Computed values

formula & space group & system & functional & remark & ⁹¹Zr quadrupole coupling constant CQ [MHz] \\
\hline
monoclinic zirconium(IV) oxide & No. 14 & calcium on the zirconium site complexed with tantalum on the zirconium site (Ca_Zr–Ta_Zr), charge -2, spin 1/2, about C1 symmetry, nucleus: Zr with 7 O at 2.06 to 2.27 Å, 3.43 Å from the atom with the most spin & DD-PBE0 on HSE06 geometries & not checked against measurements & -23.5 \\